First-principles data

SrMn2Bi2 (P-3m1), lattice parameters set to CaMn2Bi2 values by DFT-HSE06 → calculated band gap 0.00 eV
AlSb (P63/mmc), -1% biaxial strain parallel to (0001) by HSEsol (remark: doubtful) → energy relative to the unstrained cell 1.979 meV/atom
TiIrCo2 (P4/mmm) by DFT-PBEsol → lowest optical phonon at the zone centre (negative if imaginary) 168.2 cm⁻¹, resistivity from phonons at 300 K (in the basal plane) 17.88 μΩ cm, resistivity from phonons at 300 K (along c) 13.00 μΩ cm, electron-phonon coupling constant λ 0.399, electrons' mean free path at 300 K 5.172 nm
TaNbTiSnS8 (P-1) by rVV10 → bulk modulus 37 GPa
Ta4Ru3 (P6/mmm) by MS-PBEl → formation energy -0.17 eV/atom
Bi2Se2IBr (Pm) by r²SCAN+D4 → hole mass (harmonic mean over directions) 2.246 m_e
Sc2MoAl2Ga (C2/m) by DFT-PBEsol → volume 17.5 Å³/atom
GaAl5SbAs5 (P3m1), -1.5% biaxial strain parallel to (0001) by GW (G0W0@HSE06) → calculated smallest direct gap 1.481 eV
CaHAs (Pnma) by DFT-PBEsol → volume 18.3 Å³/atom
BaSr2ZnSi2O8 (P-3m1), -2.25% biaxial strain parallel to (11-20) by rigid-ion Morse (force field) → energy relative to the unstrained cell 9.080 meV/atom, mean in-plane stress, positive in tension -5.080 GPa
Hf3NbC2N2 (P4/mmm) by PET-OMat-S (machine-learned potential) → volume 11.9 Å³/atom
Sc2InAl2N5 (R-3m) by DFT-r2SCAN → volume 10.4 Å³/atom
Ir2CuGa (Fm-3m) by MS0 → volume 13.0 Å³/atom
W3Ta2C5 (P-6m2) by DFT-r2SCAN → density of states within about 0.2 eV of the Fermi level 0.407 states/eV per atom
Cs2Ba2AsSb (P4mm), at 1 GPa by DFT-r2SCAN → lattice constant a 5.702 Å, lattice constant c 8.563 Å, density 4.396 g/cm³, mean distance to the nearest neighbour 3.406 Å, shortest distance from Cs to its first shell of neighbours 3.594 Å, longest distance from Cs to its first shell of neighbours 3.612 Å
SrCaPtAu (F-43m) by DFT-r2SCAN → volume 24.1 Å³/atom
V2MoTe6 (C2/m) by rVV10 (remark: doubtful) → density of states within about 0.2 eV of the Fermi level 0.436 states/eV per atom
Ga2Se2Te (I41md), +4.5% biaxial strain parallel to (100) by BLYP → calculated band gap 0.84 eV
HfMnAu4 (C2/m), [010]–[100] shear strain: +4.5% by DFT-HSE06 → net magnetic moment 0.77 μB/atom
Rb3CuI2 (Immm), +1.5% biaxial strain parallel to (001), zero out-of-plane strain by DFT-PBEsol → energy relative to the unstrained cell 1.305 meV/atom, mean in-plane stress, positive in tension 0.316 GPa
ordered BeSe0.25Te0.75 (P-4m2) by DFT-PBEsol → calculated band gap 1.73 eV
BaCdOSe (P63mc), +0.75% biaxial strain parallel to (0001) by DFT-r2SCAN (remark: without LO-TO splitting) → highest zone-center phonon frequency 510 cm-1
Ti5WSb2 (P-4m2) by DFT-r2SCAN → formation energy -0.34 eV/atom
L12 CrPt3 (Pm-3m), +1.5% biaxial strain parallel to (001) by PET-OMat-S (machine-learned potential) → lowest optical phonon at the zone centre (negative if imaginary) 104.4 cm⁻¹